Calculated properties

HSE06 with spin–orbit coupling predicts that hole-type charge carriers in rock-salt CsI has a Seebeck coefficient at 300 K (doping 1e+18 per cm³) of 673 μV/K, a Seebeck coefficient at 300 K (doping 1e+19 per cm³) of 476 μV/K, a Seebeck coefficient at 300 K (doping 1e+20 per cm³) of 284 μV/K and a Seebeck coefficient at 300 K (doping 1e+21 per cm³) of 127 μV/K. DFT-r2SCAN gives HgSO$_4$ in Pmn2$_1$ a highest polar longitudinal frequency of 1188 cm-1.